compound; space group; case; functional; result
Ga2TiO5; Cmcm; -; DFT (r2SCAN); calculated band gap 3.38 eV
ordered Cd₀.₂₅Hg₀.₂₅Zn₀.₅S₀.₇₅Se₀.₂₅; Cm; -; DFT-PBEsol; cell volume per atom 22.8 Å3/atom
CuAu₅; Amm2; (010) facet, 7.1 Å thick layer; PET-OMat-S (machine-learned potential); surface energy 0.91 J/m²
IrFe₂Zr₃; P4/mmm; Cu incorporated on the Ir sublattice (CuIr), on 1 of 4 sublattice sites; HSEsol; "density of states N(E) averaged over approximately EF ± 0.4 eV 0.521 states/eV per atom; spin polarization P close to the Fermi level -4.20 %; total magnetic moment per cell 11.14 μ_B; highest spin moment of any atom 2.744 μ_B"